Relaxed structures from a DFT study of CF2C(O)CC(CF2)O adsorbed on Al/Cu-terminated η2-CuAl(001) (axes b < c < a)

They can include metastable forms and reference structures, such as a clean host or a free molecule. Learned potentials proposed many of the starting structures, and made any amorphous part.

A slab (Al72C5Cu66F4O2), relaxed in rev-vdW-DF2 with the first 96 atoms held:
149
Lattice="12.7364 0 0 -3.9308 11.6078 0 0 0 30" pbc="T T F"
Al 2.988 1.012 6
Al 9.356 1.012 6
Cu 0.957 2.48 6.026
Cu 7.325 2.48 6.026
Al 1.677 4.881 6
Al 8.045 4.881 6
Cu -0.354 6.35 6.026
Cu 6.015 6.35 6.026
Al 0.367 8.75 6
Al 6.735 8.75 6
Cu -1.664 10.219 6.026
Cu 4.704 10.219 6.026
Al 0.236 0.08 6.053
Al 6.604 0.08 6.053
Al -1.074 3.949 6.053
Al 5.294 3.949 6.053
Al -2.385 7.819 6.053
Al 3.984 7.819 6.053
Cu 3.058 3.192 7.314
Cu 9.426 3.192 7.314
Cu 1.748 7.061 7.314
Cu 8.116 7.061 7.314
Cu 0.438 10.931 7.314
Cu 6.806 10.931 7.314
Cu 5.284 1.789 7.399
Cu 11.652 1.789 7.399
Cu 3.973 5.659 7.399
Cu 10.341 5.659 7.399
Cu 2.663 9.528 7.399
Cu 9.031 9.528 7.399
Al 0.909 2.464 8.638
Al 7.277 2.464 8.638
Al -0.401 6.334 8.638
Al 5.967 6.334 8.638
Al -1.711 10.203 8.638
Al 4.657 10.203 8.638
Al 3.487 1.181 8.86
Al 9.855 1.181 8.86
Al 2.177 5.05 8.86
Al 8.545 5.05 8.86
Al 0.866 8.919 8.86
Al 7.235 8.919 8.86
Al 4.754 3.767 9.083
Al 11.123 3.767 9.083
Al 3.444 7.636 9.083
Al 9.812 7.636 9.083
Al 2.134 11.505 9.083
Al 8.502 11.505 9.083
Cu 1.69 0.572 10.321
Cu 8.059 0.572 10.321
Cu 0.38 4.442 10.321
Cu 6.748 4.442 10.321
Cu -0.93 8.311 10.321
Cu 5.438 8.311 10.321
Cu 2.605 3.039 10.406
Cu 8.974 3.039 10.406
Cu 1.295 6.908 10.406
Cu 7.663 6.908 10.406
Cu -0.015 10.777 10.406
Cu 6.353 10.777 10.406
Al 3.986 1.35 11.72
Al 10.354 1.35 11.72
Al 0.37 2.282 11.668
Al 6.738 2.282 11.668
Cu 4.707 3.75 11.694
Cu 11.075 3.75 11.694
Al 2.676 5.219 11.72
Al 9.044 5.219 11.72
Al -0.941 6.151 11.668
Al 5.427 6.151 11.668
Cu 3.397 7.62 11.694
Cu 9.765 7.62 11.694
Al 1.366 9.088 11.72
Al 7.734 9.088 11.72
Al -2.251 10.02 11.668
Al 4.117 10.02 11.668
Cu 2.086 11.489 11.694
Cu 8.455 11.489 11.694
Cu 1.75 0.593 12.982
Cu 8.119 0.593 12.982
Cu 0.44 4.462 12.982
Cu 6.808 4.462 12.982
Cu -0.87 8.331 12.982
Cu 5.498 8.331 12.982
Cu 2.666 3.059 13.067
Cu 9.034 3.059 13.067
Cu 1.355 6.928 13.067
Cu 7.723 6.928 13.067
Cu 0.045 10.798 13.067
Cu 6.413 10.798 13.067
Al 4.659 3.734 14.305
Al 11.028 3.734 14.305
Al 3.349 7.604 14.305
Al 9.717 7.604 14.305
Al 2.039 11.473 14.305
Al 8.407 11.473 14.305
Al 7.215 2.441 14.535
Al 4.59 10.171 14.55
Al 0.853 2.457 14.552
Al -0.403 6.305 14.585
Al 5.906 6.322 14.555
Al -1.746 10.234 14.574
Al 3.436 1.197 14.749
Al 2.165 5.02 14.725
Al 0.859 8.9 14.721
Al 9.79 1.157 14.77
Al 8.499 5.029 14.757
Al 7.184 8.904 14.771
Cu -1.354 8.186 15.922
Cu 1.224 0.428 16.147
Cu 5.448 1.846 16.074
Cu 11.798 1.835 16.064
Cu 10.501 5.745 16.053
Cu 4.127 5.756 16.113
Cu 2.831 9.535 16.096
Cu 9.218 9.55 16.085
Cu 7.582 0.4 16.188
Cu -0.096 4.271 16.166
Cu 6.302 4.305 16.152
Cu 4.984 8.145 16.201
Al 3.998 3.529 17.142
Al 1.317 11.2 17.136
Cu 3.331 1.136 17.245
Al 10.383 3.534 17.16
Cu 2.012 5.011 17.182
Cu 0.643 8.837 17.157
Al 7.786 11.243 17.174
Cu 9.707 1.123 17.286
Al 1.336 2.612 17.323
Al 7.723 2.631 17.29
Cu 8.429 5.044 17.266
Al 6.478 6.504 17.306
Cu 7.148 8.851 17.279
Al 5.105 10.332 17.318
Al -0.051 6.395 17.448
Al 2.759 7.409 17.497
Al 9.335 7.45 17.517
Al -1.41 10.362 17.488
O -2.349 7.636 18.976
C 0.028 7.697 18.977
O 2.465 7.598 19.245
C -1.239 8.277 19.28
C -1.465 9.73 19.507
C 1.242 7.816 19.787
F -2.618 10.011 20.205
F -0.426 10.364 20.16
C 1.198 8.023 21.133
F 0.081 8.145 21.841
F 2.27 8.059 21.91

A slab (Al72C5Cu66F4O2), relaxed in rev-vdW-DF2 with the first 96 atoms held:
149
Lattice="12.7364 0 0 -3.9308 11.6078 0 0 0 30" pbc="T T F"
Al 2.988 1.012 6
Al 9.356 1.012 6
Cu 0.957 2.48 6.026
Cu 7.325 2.48 6.026
Al 1.677 4.881 6
Al 8.045 4.881 6
Cu -0.354 6.35 6.026
Cu 6.015 6.35 6.026
Al 0.367 8.75 6
Al 6.735 8.75 6
Cu -1.664 10.219 6.026
Cu 4.704 10.219 6.026
Al 0.236 0.08 6.053
Al 6.604 0.08 6.053
Al -1.074 3.949 6.053
Al 5.294 3.949 6.053
Al -2.385 7.819 6.053
Al 3.984 7.819 6.053
Cu 3.058 3.192 7.314
Cu 9.426 3.192 7.314
Cu 1.748 7.061 7.314
Cu 8.116 7.061 7.314
Cu 0.438 10.931 7.314
Cu 6.806 10.931 7.314
Cu 5.284 1.789 7.399
Cu 11.652 1.789 7.399
Cu 3.973 5.659 7.399
Cu 10.341 5.659 7.399
Cu 2.663 9.528 7.399
Cu 9.031 9.528 7.399
Al 0.909 2.464 8.638
Al 7.277 2.464 8.638
Al -0.401 6.334 8.638
Al 5.967 6.334 8.638
Al -1.711 10.203 8.638
Al 4.657 10.203 8.638
Al 3.487 1.181 8.86
Al 9.855 1.181 8.86
Al 2.177 5.05 8.86
Al 8.545 5.05 8.86
Al 0.866 8.919 8.86
Al 7.235 8.919 8.86
Al 4.754 3.767 9.083
Al 11.123 3.767 9.083
Al 3.444 7.636 9.083
Al 9.812 7.636 9.083
Al 2.134 11.505 9.083
Al 8.502 11.505 9.083
Cu 1.69 0.572 10.321
Cu 8.059 0.572 10.321
Cu 0.38 4.442 10.321
Cu 6.748 4.442 10.321
Cu -0.93 8.311 10.321
Cu 5.438 8.311 10.321
Cu 2.605 3.039 10.406
Cu 8.974 3.039 10.406
Cu 1.295 6.908 10.406
Cu 7.663 6.908 10.406
Cu -0.015 10.777 10.406
Cu 6.353 10.777 10.406
Al 3.986 1.35 11.72
Al 10.354 1.35 11.72
Al 0.37 2.282 11.668
Al 6.738 2.282 11.668
Cu 4.707 3.75 11.694
Cu 11.075 3.75 11.694
Al 2.676 5.219 11.72
Al 9.044 5.219 11.72
Al -0.941 6.151 11.668
Al 5.427 6.151 11.668
Cu 3.397 7.62 11.694
Cu 9.765 7.62 11.694
Al 1.366 9.088 11.72
Al 7.734 9.088 11.72
Al -2.251 10.02 11.668
Al 4.117 10.02 11.668
Cu 2.086 11.489 11.694
Cu 8.455 11.489 11.694
Cu 1.75 0.593 12.982
Cu 8.119 0.593 12.982
Cu 0.44 4.462 12.982
Cu 6.808 4.462 12.982
Cu -0.87 8.331 12.982
Cu 5.498 8.331 12.982
Cu 2.666 3.059 13.067
Cu 9.034 3.059 13.067
Cu 1.355 6.928 13.067
Cu 7.723 6.928 13.067
Cu 0.045 10.798 13.067
Cu 6.413 10.798 13.067
Al 4.659 3.734 14.305
Al 11.028 3.734 14.305
Al 3.349 7.604 14.305
Al 9.717 7.604 14.305
Al 2.039 11.473 14.305
Al 8.407 11.473 14.305
Al 0.854 2.437 14.527
Al 7.21 2.442 14.524
Al -0.443 6.308 14.542
Al 5.898 6.316 14.522
Al -1.757 10.197 14.55
Al 4.594 10.181 14.554
Al 3.444 1.191 14.737
Al 9.8 1.168 14.748
Al 2.16 5.016 14.732
Al 7.176 8.895 14.743
Al 0.807 8.898 14.85
Al 8.464 5.027 14.854
Cu 10.485 5.728 15.974
Cu -1.347 8.156 16.05
Cu 9.183 9.568 16.008
Cu 1.236 0.436 16.109
Cu 5.457 1.85 16.07
Cu 11.809 1.849 16.066
Cu -0.052 4.279 16.077
Cu 4.161 5.712 16.07
Cu 2.809 9.569 16.105
Cu 7.583 0.414 16.167
Cu 6.336 4.312 16.198
Cu 4.971 8.15 16.18
Al 1.315 11.214 17.137
Cu 9.715 1.121 17.241
Cu 3.336 1.153 17.23
Al 7.795 2.653 17.246
Al 4.04 3.517 17.168
Cu 2.062 4.973 17.213
Al 6.533 6.531 17.247
Al 2.668 7.357 17.176
Cu 7.079 8.918 17.245
Al 7.792 11.261 17.159
Al 1.324 2.611 17.312
Al 10.495 3.513 17.322
Al 5.071 10.354 17.319
Al 0.019 6.387 17.413
Al -1.395 10.408 17.413
Cu 8.543 5.079 17.479
Cu 0.667 8.806 17.501
Al 9.165 7.593 17.579
O -0.787 5.778 18.932
O -2.003 9.869 19.007
F 10.489 3.803 19.207
C 9.656 5.183 19.232
C -1.974 6.217 19.243
C -2.373 7.558 19.198
C -1.524 8.668 19.342
C -0.061 8.701 19.572
F 0.372 9.861 20.177
F 0.463 7.677 20.303
F 8.981 5.074 20.383

A slab (Al72C5Cu66F4O2), relaxed in rev-vdW-DF2 with the first 96 atoms held:
149
Lattice="12.7364 0 0 -3.9308 11.6078 0 0 0 30" pbc="T T F"
Al 2.988 1.012 6
Al 9.356 1.012 6
Cu 0.957 2.48 6.026
Cu 7.325 2.48 6.026
Al 1.677 4.881 6
Al 8.045 4.881 6
Cu -0.354 6.35 6.026
Cu 6.015 6.35 6.026
Al 0.367 8.75 6
Al 6.735 8.75 6
Cu -1.664 10.219 6.026
Cu 4.704 10.219 6.026
Al 0.236 0.08 6.053
Al 6.604 0.08 6.053
Al -1.074 3.949 6.053
Al 5.294 3.949 6.053
Al -2.385 7.819 6.053
Al 3.984 7.819 6.053
Cu 3.058 3.192 7.314
Cu 9.426 3.192 7.314
Cu 1.748 7.061 7.314
Cu 8.116 7.061 7.314
Cu 0.438 10.931 7.314
Cu 6.806 10.931 7.314
Cu 5.284 1.789 7.399
Cu 11.652 1.789 7.399
Cu 3.973 5.659 7.399
Cu 10.341 5.659 7.399
Cu 2.663 9.528 7.399
Cu 9.031 9.528 7.399
Al 0.909 2.464 8.638
Al 7.277 2.464 8.638
Al -0.401 6.334 8.638
Al 5.967 6.334 8.638
Al -1.711 10.203 8.638
Al 4.657 10.203 8.638
Al 3.487 1.181 8.86
Al 9.855 1.181 8.86
Al 2.177 5.05 8.86
Al 8.545 5.05 8.86
Al 0.866 8.919 8.86
Al 7.235 8.919 8.86
Al 4.754 3.767 9.083
Al 11.123 3.767 9.083
Al 3.444 7.636 9.083
Al 9.812 7.636 9.083
Al 2.134 11.505 9.083
Al 8.502 11.505 9.083
Cu 1.69 0.572 10.321
Cu 8.059 0.572 10.321
Cu 0.38 4.442 10.321
Cu 6.748 4.442 10.321
Cu -0.93 8.311 10.321
Cu 5.438 8.311 10.321
Cu 2.605 3.039 10.406
Cu 8.974 3.039 10.406
Cu 1.295 6.908 10.406
Cu 7.663 6.908 10.406
Cu -0.015 10.777 10.406
Cu 6.353 10.777 10.406
Al 3.986 1.35 11.72
Al 10.354 1.35 11.72
Al 0.37 2.282 11.668
Al 6.738 2.282 11.668
Cu 4.707 3.75 11.694
Cu 11.075 3.75 11.694
Al 2.676 5.219 11.72
Al 9.044 5.219 11.72
Al -0.941 6.151 11.668
Al 5.427 6.151 11.668
Cu 3.397 7.62 11.694
Cu 9.765 7.62 11.694
Al 1.366 9.088 11.72
Al 7.734 9.088 11.72
Al -2.251 10.02 11.668
Al 4.117 10.02 11.668
Cu 2.086 11.489 11.694
Cu 8.455 11.489 11.694
Cu 1.75 0.593 12.982
Cu 8.119 0.593 12.982
Cu 0.44 4.462 12.982
Cu 6.808 4.462 12.982
Cu -0.87 8.331 12.982
Cu 5.498 8.331 12.982
Cu 2.666 3.059 13.067
Cu 9.034 3.059 13.067
Cu 1.355 6.928 13.067
Cu 7.723 6.928 13.067
Cu 0.045 10.798 13.067
Cu 6.413 10.798 13.067
Al 4.659 3.734 14.305
Al 11.028 3.734 14.305
Al 3.349 7.604 14.305
Al 9.717 7.604 14.305
Al 2.039 11.473 14.305
Al 8.407 11.473 14.305
Al 7.225 2.442 14.533
Al 5.916 6.321 14.546
Al -1.771 10.146 14.528
Al 4.598 10.184 14.54
Al -0.452 6.33 14.575
Al 3.477 1.124 14.745
Al 9.809 1.166 14.719
Al 0.952 2.48 14.652
Al 2.151 5.053 14.746
Al 8.498 5.032 14.754
Al 0.811 8.926 14.753
Al 7.193 8.906 14.783
Cu 1.299 0.426 16.003
Cu 11.776 1.912 15.97
Cu -0.04 4.288 16.01
Cu 5.458 1.825 16.06
Cu 6.297 4.283 16.147
Cu 4.159 5.705 16.095
Cu 10.506 5.657 16.082
Cu 2.824 9.566 16.066
Cu 9.193 9.635 16.121
Cu 7.598 0.409 16.152
Cu -1.393 8.132 16.175
Cu 4.99 8.174 16.183
Al 2.638 7.332 17.145
Al 1.373 11.233 17.147
Cu 9.733 1.142 17.185
Al 4.011 3.462 17.165
Cu 2.04 4.909 17.208
Al 9.102 7.393 17.172
Cu 3.315 1.138 17.274
Al 7.775 2.632 17.26
Cu 8.389 5.027 17.259
Al 6.421 6.516 17.301
Cu 0.707 8.838 17.253
Cu 7.134 8.951 17.314
Al -1.29 10.354 17.299
Al 5.167 10.396 17.275
Al 7.983 11.459 17.411
Al -0.058 6.403 17.457
Al 10.421 3.588 17.603
Al 1.177 2.228 17.87
O -0.054 1.046 18.773
O 1.118 3.595 19.106
C 11.484 3.211 19.242
C -0.152 4.032 19.297
C -0.28 5.533 19.329
C 11.651 1.773 19.422
F -1.491 5.903 19.899
C 10.804 1.048 20.186
F 0.716 6.041 20.166
F 7.011 11.345 20.4
F 9.782 1.54 20.863

A slab (Al72C5Cu66F4O2), relaxed in rev-vdW-DF2 with the first 96 atoms held:
149
Lattice="12.7364 0 0 -3.9308 11.6078 0 0 0 30" pbc="T T F"
Al 2.988 1.012 6
Al 9.356 1.012 6
Cu 0.957 2.48 6.026
Cu 7.325 2.48 6.026
Al 1.677 4.881 6
Al 8.045 4.881 6
Cu -0.354 6.35 6.026
Cu 6.015 6.35 6.026
Al 0.367 8.75 6
Al 6.735 8.75 6
Cu -1.664 10.219 6.026
Cu 4.704 10.219 6.026
Al 0.236 0.08 6.053
Al 6.604 0.08 6.053
Al -1.074 3.949 6.053
Al 5.294 3.949 6.053
Al -2.385 7.819 6.053
Al 3.984 7.819 6.053
Cu 3.058 3.192 7.314
Cu 9.426 3.192 7.314
Cu 1.748 7.061 7.314
Cu 8.116 7.061 7.314
Cu 0.438 10.931 7.314
Cu 6.806 10.931 7.314
Cu 5.284 1.789 7.399
Cu 11.652 1.789 7.399
Cu 3.973 5.659 7.399
Cu 10.341 5.659 7.399
Cu 2.663 9.528 7.399
Cu 9.031 9.528 7.399
Al 0.909 2.464 8.638
Al 7.277 2.464 8.638
Al -0.401 6.334 8.638
Al 5.967 6.334 8.638
Al -1.711 10.203 8.638
Al 4.657 10.203 8.638
Al 3.487 1.181 8.86
Al 9.855 1.181 8.86
Al 2.177 5.05 8.86
Al 8.545 5.05 8.86
Al 0.866 8.919 8.86
Al 7.235 8.919 8.86
Al 4.754 3.767 9.083
Al 11.123 3.767 9.083
Al 3.444 7.636 9.083
Al 9.812 7.636 9.083
Al 2.134 11.505 9.083
Al 8.502 11.505 9.083
Cu 1.69 0.572 10.321
Cu 8.059 0.572 10.321
Cu 0.38 4.442 10.321
Cu 6.748 4.442 10.321
Cu -0.93 8.311 10.321
Cu 5.438 8.311 10.321
Cu 2.605 3.039 10.406
Cu 8.974 3.039 10.406
Cu 1.295 6.908 10.406
Cu 7.663 6.908 10.406
Cu -0.015 10.777 10.406
Cu 6.353 10.777 10.406
Al 3.986 1.35 11.72
Al 10.354 1.35 11.72
Al 0.37 2.282 11.668
Al 6.738 2.282 11.668
Cu 4.707 3.75 11.694
Cu 11.075 3.75 11.694
Al 2.676 5.219 11.72
Al 9.044 5.219 11.72
Al -0.941 6.151 11.668
Al 5.427 6.151 11.668
Cu 3.397 7.62 11.694
Cu 9.765 7.62 11.694
Al 1.366 9.088 11.72
Al 7.734 9.088 11.72
Al -2.251 10.02 11.668
Al 4.117 10.02 11.668
Cu 2.086 11.489 11.694
Cu 8.455 11.489 11.694
Cu 1.75 0.593 12.982
Cu 8.119 0.593 12.982
Cu 0.44 4.462 12.982
Cu 6.808 4.462 12.982
Cu -0.87 8.331 12.982
Cu 5.498 8.331 12.982
Cu 2.666 3.059 13.067
Cu 9.034 3.059 13.067
Cu 1.355 6.928 13.067
Cu 7.723 6.928 13.067
Cu 0.045 10.798 13.067
Cu 6.413 10.798 13.067
Al 4.659 3.734 14.305
Al 11.028 3.734 14.305
Al 3.349 7.604 14.305
Al 9.717 7.604 14.305
Al 2.039 11.473 14.305
Al 8.407 11.473 14.305
Al 0.864 2.448 14.546
Al 7.197 2.457 14.546
Al -0.458 6.316 14.543
Al -1.759 10.181 14.539
Al 5.958 6.293 14.581
Al 4.619 10.217 14.567
Al 9.815 1.201 14.732
Al 2.136 5.046 14.738
Al 0.825 8.903 14.732
Al 7.228 8.903 14.724
Al 3.447 1.166 14.778
Al 8.487 4.998 14.793
Cu 5.039 8.186 15.943
Cu 2.829 9.555 16.038
Cu 7.637 0.422 16.081
Cu 5.473 1.783 16.126
Cu 11.816 1.865 16.061
Cu 4.129 5.744 16.062
Cu 10.482 5.73 16.071
Cu 9.216 9.602 16.077
Cu 1.26 0.408 16.168
Cu -0.098 4.284 16.158
Cu 6.256 4.317 16.216
Cu -1.384 8.153 16.164
Al 10.328 3.551 17.146
Al 9.008 7.393 17.143
Cu 9.701 1.179 17.229
Al 4.034 3.514 17.166
Cu 2.025 4.955 17.211
Cu 0.776 8.851 17.212
Cu 7.074 8.938 17.192
Al 7.732 11.285 17.152
Cu 3.41 1.099 17.301
Al 1.367 2.584 17.301
Al 7.676 2.61 17.322
Cu 8.313 5.066 17.319
Al 0.095 6.493 17.276
Al -1.151 10.358 17.27
Al 2.822 7.38 17.439
Al 5.027 10.387 17.47
Al 6.223 6.545 17.552
Al 1.671 11.243 17.589
O 5.776 7.734 18.903
C 4.304 9.617 19.146
O 2.464 11.235 19.174
C 4.604 8.268 19.314
C 3.523 7.252 19.421
F 3.992 6.005 19.82
C 3.236 10.326 19.82
F 2.497 7.572 20.284
C 3.047 10.224 21.169
F 2.138 10.918 21.838
F 3.785 9.485 21.982
